DFT results

We ran DFT (r2SCAN) on SnLa2O5(1 0 0) (space group Pbam) (d_slab = 9.8 Å) and found that its electron affinity (EA) is 3.26 eV. When a slab cut parallel to the (110) plane of radium telluride (RaTe) (approximately 13 Å thick, with Ba on the outermost Ra sites) is calculated with hybrid DFT (HSE06), the electron affinity (EA) is 2.35 eV. When an isolated sheet of TiHf3S6Se2 (space group Cm) (1-layer-thick film) is calculated with HSE06+D3, the electron affinity (EA) is 5.18 eV. When an isolated sheet of HBiSe2O6 (space group Cmc21) (2 ML) is calculated with PBEsol+D3(BJ) (remark: doubtful), the electron affinity (EA) is 2.89 eV.